With DFT-PBEsol, we obtain for A15 V3Si (remark: doubtful: the average over energy may be far from the value at the Fermi level itself, and can even change the other way) an electronic DOS in a window of about ±0.2 eV centered on the Fermi energy of 1.509 states/eV per atom. With PW91, we obtain for CoAgGe2 (Pmn21) an electronic DOS in a window of about ±0.2 eV centered on the Fermi energy of 0.406 states/eV per atom. Calculations on rutile IrO2 with LAK yield an electronic DOS in a window of about ±0.2 eV centered on the Fermi energy of 0.519 states/eV per atom. Calculations on PbBi2RuO6 (Pmm2, no. 25) (at a pressure of 4 GPa) with DFT-r2SCAN yield an electronic DOS in a window of about ±0.2 eV centered on the Fermi energy of 0.234 states/eV per atom.